PBEsol+DMFT gives a neutral Ag-on-Cr antisite (AgCr) in Ag2NiCr2Se6 (#12) (33 atoms/cell) a largest paramagnetic-state d-shell local moment at long times of 3.287 μB and a largest instantaneous d-shell magnetic moment of 3.502 μB.

PBEsol+DMFT predicts that V2Sn (#139) has a largest paramagnetic-state d-shell local moment at long times of 0.234 μB, a largest instantaneous d-shell magnetic moment of 1.928 μB and a mass enhancement factor of 1.356.